[HSE06 on r2SCAN geometries] amorphous InGaZnO4 of low density (4.75 g/cm³), O atom (bonded to 1 In, 1 Ga and 1 Zn; 3.69 Å from the defect) at an O vacancy (charge +2; the missing O was bonded to 3 In; nearest metals In at 2.4 Å, In at 2.6 Å, In at 2.9 Å, Zn at 3.1 Å and In at 4.0 Å) (remark: such values missed their lab check; a learned potential made the glass): C_Q (e²qQ/h) of ¹⁷O = 5.33 MHz